DFT results

formula	system	method	remark	initial-state part of the Au 4f shift (relative to Au on Si's site at charge -1) [eV]
Si-I	H$_{i}$–Au$_{Si}$, charge -2, atom: Au with 1 H at 1.62 Å and 4 Si at 2.37 to 2.40 Å, part of the defect	r2SCAN ΔSCF	such values missed their lab check, which had only other elements; the reference defect: the ground state's spin is unsure; one k-point can split like atoms by about 0.3 eV; the frozen core may make Au's shifts too large	-0.03